At the HISS level, Mo2P3 (space group P-6m2) shows an electronic DOS in a window of about ±0.2 eV centered on the Fermi energy of 0.139 states/eV per atom.
According to r2SCAN-L, RhCuAl (space group P-3m1) has an electronic DOS in a window of about ±0.2 eV centered on the Fermi energy of 0.497 states/eV per atom.
At the DFT-r2SCAN level, ordered CdS0.25Se0.5Te0.25 (space group R3m) shows an electronic DOS in a window of about ±0.2 eV centered on the Fermi energy of 0.135 states/eV per atom.
According to revTPSS, MgSc2Pt2 (space group Immm) has an electronic DOS in a window of about ±0.2 eV centered on the Fermi energy of 0.723 states/eV per atom.
According to DFT-HSE06, Sc3ZrN4 (space group Cmmm) has an electronic DOS in a window of about ±0.2 eV centered on the Fermi energy of 0.120 states/eV per atom.
According to DFT-r2SCAN, CaPtGe (space group Imm2) (at 3 GPa) has an electronic DOS in a window of about ±0.2 eV centered on the Fermi energy of 0.333 states/eV per atom.
According to DFT-PBEsol, TaIrPtNi (space group Pmmm) has an electronic DOS in a window of about ±0.2 eV centered on the Fermi energy of 0.280 states/eV per atom, a Fermi-surface average of vF of 3.746 10⁵ m/s, an arithmetic mean of the Voigt and Reuss shear moduli of 146.3 GPa, a Young's modulus (Voigt–Reuss–Hill average) of 376.7 GPa, a polycrystalline Poisson's ratio ν (Hill average) of 0.287 and a vL (polycrystal) of 5.150 km s⁻¹.
At the DFT (LDA) level, Ti3S3Se2Te (space group R3) shows an electronic DOS in a window of about ±0.2 eV centered on the Fermi energy of 0.341 states/eV per atom.
At the DFT-HSE06 level, ScHfIrAg (space group F-43m) shows an electronic DOS in a window of about ±0.2 eV centered on the Fermi energy of 0.573 states/eV per atom, a Fermi-surface average of vF of 4.509 10⁵ m/s, an arithmetic mean of the Voigt and Reuss shear moduli of 45.85 GPa, a Young's modulus (Voigt–Reuss–Hill average) of 125.0 GPa, an elastic constant C11 of 194.8 GPa and an elastic constant C12 of 131.8 GPa.
At the HSE06+D3(BJ) level, V3Se2 (space group I4/mmm) shows an electronic DOS in a window of about ±0.2 eV centered on the Fermi energy of 0.378 states/eV per atom, an arithmetic mean of the Voigt and Reuss shear moduli of 69.54 GPa, a Young's modulus (Voigt–Reuss–Hill average) of 171.5 GPa, an elastic constant C11 of 353.9 GPa, an elastic constant C12 of 83.54 GPa and an elastic constant C13 of 29.53 GPa.
According to DFT (LDA), SrAuZn2Ga (space group Imm2) has an electronic DOS in a window of about ±0.2 eV centered on the Fermi energy of 0.465 states/eV per atom.
At the DFT-r2SCAN level, Pd5Sn (space group C2/m) (biaxial ε∥ = -1.5%, (010) plane) shows an electronic DOS in a window of about ±0.2 eV centered on the Fermi energy of 0.573 states/eV per atom, a strain energy of 3.758 meV per atom and a mean biaxial stress (tension positive) of -2.812 GPa.